compound & symmetry & method & minimum directional plasma frequency [eV] & intraband plasma frequency maximised over crystal directions [eV] & a-axis plasma frequency [eV] & unscreened plasma frequency along b [eV] & plasma frequency for light polarized along c [eV] & RMS Fermi velocity v$_{F}$,rms [10⁵ m/s] \\
\hline
inverse Heusler Fe$_{2}$CoGa & - & r2SCAN meta-GGA & 6.43 & 6.43 & 6.43 & 6.43 & 6.43 & 5.23 \\
MnFeGa & P6$_{3}$/mmc & r2SCAN meta-GGA & 4.23 & 5.30 & 5.30 & 5.30 & 4.23 & 7.65 \\
Y$_{3}$In & P6$_{3}$/mmc & r2SCAN meta-GGA & 2.22 & 2.49 & 2.22 & 2.22 & 2.49 & 2.84 \\
VCu$_{2}$ & P4/nmm & r2SCAN meta-GGA & 4.07 & 6.02 & 6.02 & 6.02 & 4.07 & 5.70 \\
Ti$_{2}$Rh$_{5}$Al & Pbam & r2SCAN meta-GGA & 2.06 & 3.35 & 3.35 & 2.06 & 3.28 & 2.92 \\